Calculated properties

An ordered monolayer of the thiol C12H23F3S (R-SH → RS* + ½ H2, R = 12,12,12-trifluorododecyl) on pristine (111) facet of Ag (areal density 3.47 nm⁻², 1-molecule supercell) was studied in optB88-vdW on rev-vdW-DF2 geometries (remark: not checked against measurements; without the metal adatoms that real thiolates bind), where its energy change per molecule on reaction of the gas with the uncoated surface (negative if energy is released) equals -2.15 eV.

Within ωB97X-D3(BJ), the gas-phase adduct of In(CH3O)2(CH3) with CH3OH preceding protonolysis to In(CH3O)3 and CH4 (S = 0) is found to have a d(In–C) for the bond broken by the reaction of 2.12 Å, a MBO of the In–C bond that breaks in the reaction of 1.10, a d(H–O) for the bond broken by the reaction of 0.98 Å, a MBO of the H–O bond that breaks in the reaction of 0.89, a r(In–O) for the bond made in the reaction of 2.32 Å and a MBO of the In–O bond that forms in the reaction of 0.34.

Ar trapped at a vacancy of Mo in MoN [Pnma] (Ar next to 6 N and 8 Mo, including the vacancy's formation, Ar taken from Ar gas, removed Mo referred to the pure element) was studied in r2SCAN meta-GGA (remark: not checked against measurements; the defect's cell may have distorted, which slightly raises its energy), where its dissolution energy neglecting zero-point vibrations equals 8.27 eV and its dissolution energy including zero-point vibrational energy equals 8.33 eV.

a lone Mn adatom on F/Si(111) with every first-layer Si atom bearing one F was studied in rev-vdW-DF2 (remark: the same calculation in r2SCAN+rVV10 missed its lab check on barriers; functionals disagree on its spin; an idealized termination), where its lowest hopping diffusion barrier equals 0.165 eV.

Within DD-PBE0 on HSE06 geometries, the S-S pair (S_O–S_O) in monoclinic HfO2 [P2_1/c] (charge +1, spin 1/2, on the O site with 3 Hf at a mean 2.08 Å and the O site with 3 Hf at a mean 2.08 Å, about C1 symmetry, nucleus: Hf with 6 O at 2.04 to 2.26 Å and 1 S at 2.60 Å, 2.6 Å from the atom with the most spin) (remark: this charge is never the stable one; the isotropic part lacks core polarization) is found to have an isotropic hyperfine coupling constant of ¹⁷⁷Hf of -6.55 MHz and an axial part (A∥ − A_iso)/2 of the ¹⁷⁷Hf hyperfine tensor of -0.30 MHz.

Within r2SCAN meta-GGA, an O atom (bonded to 2 In and 2 Zn; to 3 In and 2 Zn without the defect; 2.63 Å from the defect) at an O vacancy holding one H (charge -1; as H on metal; the missing O was bonded to 3 In and 1 Zn; nearest metals In at 2.0 Å, In at 2.0 Å, Zn at 2.3 Å, In at 2.5 Å and In at 3.7 Å) in amorphous mixed oxide of indium, gallium and zinc in the atomic proportions 5:1:3 (remark: not checked against measurements; a learned potential made the glass; it may ionize in a larger cell; metals trap two of the electrons, and in HSE06 such forms are almost never as stable as charge +1; without the cell's charged background, about 0.2 eV higher per unit of positive charge; with the core hole its sign may differ) is found to have an O 1s XPS binding energy shift (initial-state approximation) referenced to the mean of all O sites in the defect-free film of -0.11 eV and an initial-state ΔBE(O 1s) vs. the same atom without the defect of 0.06 eV.

the gas-phase abstraction Mo((CH3)3CN)2(N(CH3)2)2 + CH3 → Mo(CH3C(CH2)(CH3)N)((CH3)3CN)(N(CH3)2)2 + CH4 was studied in transition-state theory with Eckart tunneling on ωB97M-V//ωB97X-D3(BJ) (remark: not checked against measurements), where its log10 of the per-collision reaction probability at 100 °C in the high-pressure limit equals -10.3, its log10 of the per-collision reaction probability at 200 °C in the high-pressure limit equals -9.3, its log10 of the per-collision reaction probability at 300 °C in the high-pressure limit equals -8.5 and its log10 of the per-collision reaction probability at 400 °C in the high-pressure limit equals -7.9.

The reaction OH* + NH3 → NH2* + H2O (surface group's replacement) on hydroxylated h-La2O3(0001) with 10.0 OH/nm² (lateral cell area of 1.20 nm²) was studied in r²SCAN+rVV10 (remark: the saddle covers only a later part of the step), where its zero-point correction to Ea from the adsorbed state equals -0.14 eV and its zero-point energy correction to the transition-state energy relative to the separated reactants equals -0.04 eV.